Simulation summary

formula & space group & method & remark & alloy formation enthalpy from the P$\bar{6}$m2 parent compounds Cs$_{2}$Cd$_{2}$Cl$_{3}$Br$_{3}$ and Cs$_{2}$Zn$_{2}$Cl$_{3}$Br$_{3}$ [meV per atom] \\
\hline
CdZnCs$_{2}$Cl$_{3}$Br$_{3}$ & No. 156 & PBE0 & doubtful: it includes the strain energy of another functional's geometry & 3.290 \\